Task: estimate the HSE06 on r²SCAN geometries result for a Zn atom (bonded to 4 O; 3.67 Å from the defect) at an O vacancy holding one H (charge +1; as H on metal; the missing O was bonded to 3 In; nearest metals In at 2.1 Å, In at 2.2 Å, In at 2.6 Å, Zn at 3.3 Å and Zn at 3.5 Å) in a-In–Ga–Zn–O with cation ratio In:Ga:Zn = 3:1:2 (remark: such values missed their lab check; a learned potential made the glass).
Answer: ⁶⁷Zn C_Q -22.1 MHz

Task: estimate the HSE06 on r²SCAN geometries result for a Zn atom (bonded to 4 O; 2.42 Å from the defect) at interstitial H (charge -1; as a hydroxyl; nearest metals In at 2.3 Å, Zn at 2.4 Å, In at 2.5 Å, Zn at 2.5 Å and In at 2.7 Å) in a-In–Ga–Zn–O with cation ratio In:Ga:Zn = 4:1:1 (remark: such values missed their lab check; a learned potential made the glass; it may ionize in a larger cell; metals trap two of the electrons, and in HSE06 such forms are almost never as stable as charge +1).
Answer: ⁶⁷Zn C_Q -21.7 MHz